## PbTl2Se2O8 (R-3m)
PBEsol results
Debye temperature (elastic): 150.8 K

## monoclinic Sr2Ag2S2Se (C2/m)
PBEsol results
Debye temperature (elastic): 246.6 K

## rhombohedral CdAlPSe (R3m)
PBEsol results
Debye temperature (elastic): 296.0 K

## rhombohedral Sc4Ga3N7 (R3m)
PBEsol results
Debye temperature (elastic): 723.5 K

## rhombohedral ordered Ba0.5Sr0.5SeO4 (R-3)
PBEsol results
Debye temperature (elastic): 269.9 K

## RaPdF6 (R-3m)
PBEsol results
Debye temperature (elastic): 248.7 K

## Sc2TiGeO7 (Cm)
PET-OMAD-S (machine-learned potential) results
Debye temperature (elastic): 514.2 K

## rhombohedral Ba2AgP (R3m)
PBEsol results
Debye temperature (elastic): 158.7 K